Calculated properties

unsupported (001) nanosheet comprising 6 cationic layers of orthorhombic Pca21-Hf0.5Zr0.5O2, slab with 2 NH3 taken up per side in a 26 Å² cell, c as the polar axis, Hf planes alternating with Zr planes, positive/negative faces defined as cut by r2SCAN on r2SCAN+rVV10 geometries (remark: not checked against measurements; the film left that phase as it relaxed, and what it became depends on the search; sensitive to the arrangement of H) → difference in vacuum energy level, positively poled face minus negatively poled face -1.18 eV
unsupported (111) nanosheet comprising 5 cationic layers of orthorhombic Pca21-ZrO2, polar axis c, in-plane lattice relaxed, with areas as cut, with 1 × (OH⁻ added on the positive face and H⁺ added on the negative face) per 46 Å² cell by PBEsol on r2SCAN+rVV10 geometries (remark: not checked against measurements; sensitive to the arrangement of H) → difference in vacuum energy level, positively poled face minus negatively poled face -0.02 eV
unsupported (101) nanosheet comprising 6 cationic layers of orthorhombic Pca21-HfO2, polar axis along c, clean surfaces by r2SCAN+rVV10 (remark: not checked against measurements; it may have no barrier to the lower form; only metastable) → difference in vacuum energy level, positively poled face minus negatively poled face -2.09 eV